Calculated properties

Calculations on Mg2CuAuF6 (space group Fm-3m) with vdW-DF-cx (remark: doubtful: it includes the strain energy of another functional's geometry) yield an excess enthalpy over a mechanical mixture of Pm-3m MgAuF3 and Pm-3m MgCuF3 of 1.518 meV/atom.